Computed values

Within r2SCAN meta-GGA, FrAg3F6 in P1, No. 1 is found to have an Ag–F nearest-neighbor distance of 2.08 Å and a Fr–F nearest-neighbor distance of 2.96 Å.
Y5ZrAs6 in C2/m, No. 12 was studied in r2SCAN meta-GGA, where its Zr–As nearest-neighbor distance equals 2.80 Å and its Y–As nearest-neighbor distance equals 2.87 Å.
Within r2SCAN+rVV10, C4H24Cl7LuN4 in Pba2, No. 32 is found to have a N–H nearest-neighbor distance of 1.02 Å, a H–C nearest-neighbor distance of 1.08 Å, a H–Cl nearest-neighbor distance of 2.14 Å and a Lu–Cl nearest-neighbor distance of 2.54 Å.
HfPdAs2 in P4/nmm was studied in r2SCAN meta-GGA, where its Pd–As nearest-neighbor distance equals 2.60 Å, its As–As nearest-neighbor distance equals 2.74 Å and its Hf–As nearest-neighbor distance equals 2.85 Å.
RhNb3(PO4)6 in R3, No. 146 was studied in r2SCAN meta-GGA, where its P–O nearest-neighbor distance equals 1.49 Å, its Nb–O nearest-neighbor distance equals 1.94 Å and its Rh–O nearest-neighbor distance equals 2.00 Å.
Within r2SCAN+rVV10, NaMg2InSe4 in I-42m, No. 121 is found to have a Mg–Se nearest-neighbor distance of 2.58 Å, an In–Se nearest-neighbor distance of 2.59 Å and a Na–Se nearest-neighbor distance of 2.79 Å.
Within r2SCAN meta-GGA, Pd4Pt5Ge4 in I4/m is found to have a Pd–Ge nearest-neighbor distance of 2.47 Å and a Pt–Ge nearest-neighbor distance of 2.55 Å.
C14H16Cu2I2N2S in P-1, No. 2 was studied in r2SCAN+rVV10, where its H–C nearest-neighbor distance equals 1.08 Å, its N–C nearest-neighbor distance equals 1.35 Å, its C–S nearest-neighbor distance equals 1.82 Å, its N–Cu nearest-neighbor distance equals 2.01 Å and its Cu–I nearest-neighbor distance equals 2.58 Å.
FrRbTe5 in Cm, No. 8 was studied in r2SCAN+rVV10, where its Te–Te nearest-neighbor distance equals 2.79 Å, its Rb–Te nearest-neighbor distance equals 3.81 Å and its Fr–Te nearest-neighbor distance equals 3.83 Å.
Within r2SCAN meta-GGA, Zr6RhTe2 in P-62m, No. 189 is found to have a Zr–Rh nearest-neighbor distance of 2.67 Å and a Zr–Te nearest-neighbor distance of 3.00 Å.
Zr4MoPt in F-43m, No. 216 was studied in r2SCAN meta-GGA, where its Zr–Pt nearest-neighbor distance equals 2.69 Å and its Zr–Mo nearest-neighbor distance equals 2.97 Å.
Within r2SCAN meta-GGA, MoRh2Ir in Amm2, No. 38 is found to have a Mo–Ir nearest-neighbor distance of 2.69 Å, a Mo–Rh nearest-neighbor distance of 2.69 Å, a Rh–Ir nearest-neighbor distance of 2.69 Å and a Rh–Rh nearest-neighbor distance of 2.69 Å.
Within r2SCAN meta-GGA, Ag4BiF10 in I4/m, No. 87 is found to have an Ag–F nearest-neighbor distance of 2.23 Å and a Bi–F nearest-neighbor distance of 2.34 Å.
Ag2ScSn3Te6 in C2/m, No. 12 was studied in r2SCAN+rVV10, where its Sc–Te nearest-neighbor distance equals 2.93 Å, its Ag–Te nearest-neighbor distance equals 2.98 Å and its Sn–Te nearest-neighbor distance equals 3.04 Å.
TlYV2O8 in I-4m2 was studied in r2SCAN meta-GGA, where its V–O nearest-neighbor distance equals 1.71 Å, its Y–O nearest-neighbor distance equals 2.26 Å and its Tl–O nearest-neighbor distance equals 2.27 Å.
Hf3CoGe3 in C2/m, No. 12 was studied in r2SCAN meta-GGA, where its Co–Ge nearest-neighbor distance equals 2.31 Å, its Ge–Ge nearest-neighbor distance equals 2.57 Å and its Hf–Ge nearest-neighbor distance equals 2.67 Å.